Simulation summary

We ran r²SCAN on the fluorine–silicon complex (F_O–Si_Ge) in alpha-quartz GeO2 (space group P3_121) (charge +1, C1 symmetry, local vibrational mode: the 4th highest of 9, in a phonon gap) (remark: its lab check passed, but had no case like this) and found that its harmonic wavenumber ν̃ is 668 cm^-1, its harmonic frequency with the defect's ²⁸Si replaced by ³⁰Si is 661 cm^-1 and its harmonic LVM frequency with one ¹⁶O located 1.62 Å from the defect Si replaced by ¹⁸O is 656 cm^-1.
We ran r2SCAN+rVV10 on a loss peak (mostly the Si-H stretch of SiH bonded to four Si) in the infrared difference spectrum (after less before, reacting groups only, field normal to the surface, 20 cm-1 line width) of the step H* + H* → H2(g) (at an adatom and the nearest rest atom (Si-H and Ge-H)) on otherwise clean Si(111)-2×2 with adatoms (A_cell = 1.5 nm²) (remark: the product may have lower forms) and found that its band position (harmonic approximation) is 2121 cm^-1.
When Cl on C's site next to interstitial N in 4H-SiC (space group P63mc) (4H polytype, charge -1, spin 1/2, on the hexagonal site of C, about Cs symmetry, nucleus: Cl with 3 Si at 1.94 to 2.41 Å and 1 N at 2.16 Å, part of the defect, 1.94 Å from the atom with the most spin) is calculated with HSE06 (remark: the isotropic part lacks core polarization; in a test radical the isotropic part was over 25% off the all-electron value), the ³⁵Cl HFC tensor principal component (smallest in magnitude) is 20.6 MHz, the chlorine-35 hyperfine interaction principal value of second-largest magnitude is 20.8 MHz and the ³⁵Cl A-tensor eigenvalue with the largest absolute value is 29.7 MHz.
We ran HSE06 (partly with r2SCAN force constants) + T-matrix and Boltzmann transport on Be on Ga's site in ZnInGaO4 (space group R3m) (ordered model, charge +1, no free-carrier scattering, 1e20 defects/cm³, averaged over directions) (remark: the same calculation in r2SCAN missed its lab check on dopants that give free carriers; the defect's scattering is probably a little low; the real, disordered material conducts heat much less well) and found that its κ_L at 200 K is 28.9 W/(m·K), its κ_L at 400 K is 13.7 W/(m·K) and its κ_L at 600 K is 9.11 W/(m·K).